Computed values

Task: estimate the r²SCAN+D3(BJ)-ATM result for C2SiTi2V (space group P-6m2, #187).
Answer: average volume per atom 11 A^3/atom

Task: estimate the MN15-L result for AuMoTa (space group Cmmm, #65).
Answer: density of electronic states g(E) within roughly 0.4 eV on either side of the Fermi level 0.638 states/eV per atom

Q: What does DFT (PBEsol) give for BaNiZnAl2 (space group I4mm)?
A: The D_calc is 5.179 g/cm3, the mean NN distance is 2.653 Å, the a is 4.225 Å, the unit-cell parameter c is 11.33 Å and the average Ba-site bond length (16 nearest neighbors) is 3.413 Å.

Q: What does DFT (PBEsol) give for In4P3Sb (space group Amm2, #38) ((100) in-plane biaxial strain of +1.5%) (remark: without LO-TO splitting)?
A: The ω_max(Γ) is 296 1/cm.

Q: What does DFT (PBEsol) give for GeSi4 (space group Imm2, #44)?
A: The lowest ω_opt(Γ) (< 0 if imaginary) is 88.24 1/cm, the average lattice thermal conductivity at 300 K is 49.51 W m-1 K-1 and the direction-averaged lattice contribution to the thermal conductivity at 300 K with every element isotopically pure is 53.22 W m-1 K-1.
In the lab, Si0.8Ge0.2 (alloy, Fd-3m) shows a thermal conductivity of 9 W/(m K) (298 K, bulk alloy, approximate).

Q: What does OFR2 give for ScZn2 (space group Imma, #74) (lattice parameters set to TmZn2 values)?
A: The density of electronic states g(E) within roughly 0.4 eV on either side of the Fermi level is 0.690 states/eV per atom.

Task: estimate the DFT (r2SCAN) result for Ag4PdSr (space group P-6m2, #187) ((10-10) in-plane biaxial strain of -2%).
Answer: calculated energy band gap 0.0 eV

Task: estimate the LAK result for C4Hf3W (space group Pm-3m, #221).
Answer: density of electronic states g(E) within roughly 0.2 eV on either side of the Fermi level 0.271 states/eV per atom

Task: estimate the SevenNet-l3i5+D3(BJ) (machine-learned potential) result for Na6OS2 (space group P-3m1, #164).
Answer: bulk modulus K 36 GPa

Q: What does DFT (r2SCAN) give for Cu3NbSeTe3 (space group R3m)?
A: The hole effective mass (harmonic mean over directions) is 0.413 m_e.

Q: What does PET-OMAD-S (machine-learned potential) give for CNTa2V2 (space group Pm, #6)?
A: The isotropic shear modulus μ (Hill approximation) is 95.63 GPa, the VRH-averaged elastic modulus E is 252.9 GPa, the νH is 0.322, the vL (polycrystal) is 5.668 km/s, the polycrystalline shear wave velocity is 2.902 km/s and the elastic Debye temperature θD is 423.5 K.

Task: estimate the GFN1-xTB (tight binding) result for As5Ga4In2P (space group Pmm2, #25) (under uniaxial strain of -3.6% in the [001] direction).
Answer: average volume per atom 24 A^3/atom

Q: What does HISS+SOC give for LuScSe2 (space group P4/mmm, #123)?
A: The calculated energy band gap is 0.0 eV.

Q: What does DFT (r2SCAN) give for lithium stannate (space group C2/c, #15)?
A: The average distance between Li and its 5 nearest neighbours is 2.101 Å.

Task: estimate the DFT (r2SCAN) result for MgZr4Ag (space group P4/mmm).
Answer: formation energy from the elements 0.0 eV per atom

Q: What does DFT (r2SCAN) give for CNbZr (space group P-62m, #189)?
A: The formation energy from the elements is -0.2 eV per atom.

Task: estimate the DFT (r2SCAN) result for Ge3N8Si3 (space group Cc, #9).
Answer: D_calc 4.327 g/cm3, mean NN distance 1.752 Å, a 7.951 Å, b lattice parameter 13.84 Å, unit-cell parameter c 5.779 Å and conventional-cell β 90.56 °

Task: estimate the DFT (PBEsol) result for AlCaPtSr (space group R3m, #160).
Answer: elastic stiffness constant C13 16.73 GPa, elastic stiffness constant C33 25.58 GPa, elastic stiffness constant C44 6.87 GPa, free-carrier plasma energy averaged over all directions 4.019 eV, Drude plasma frequency for light polarized in the basal plane 4.236 eV and c-axis Drude plasma frequency 3.544 eV

Q: What does hybrid DFT (HSE06) give for B4ScTa (space group P6/mmm, #191) (lattice parameters set to ScVB4 values)?
A: The density of electronic states g(E) within roughly 0.2 eV on either side of the Fermi level is 0.114 states/eV per atom.

Q: What does rMGGAC give for CdK2MgP2 (space group P-4m2, #115)?
A: The calculated energy band gap is 2.1 eV.

Q: What does DFT (PBEsol) give for Ba2TlTaO6 (space group Fm-3m)?
A: The calculated energy band gap is 2.6 eV.

Q: What does HSE03 give for BiSc4Te4 (space group C2/m, #12)?
A: The density of electronic states g(E) within roughly 0.2 eV on either side of the Fermi level is 0.304 states/eV per atom.

Q: What does DFT (r2SCAN) give for B2CaCo3 (space group P6/mmm, #191)?
A: The average volume per atom is 11 A^3/atom.

Task: estimate the PET-OMat-S (machine-learned potential) result for Hg3Mg4S6Se (space group R3m, #160) (pressure: 1 GPa) (remark: without LO-TO splitting).
Answer: ω_max(Γ) 377 1/cm